Simulation summary

According to r2SCAN meta-GGA, rhombohedral LiCa3OsO6 [R-3c] has a minimum Os–O interatomic distance of 1.96 Å, a minimum Li–O interatomic distance of 2.22 Å and a minimum Ca–O interatomic distance of 2.31 Å.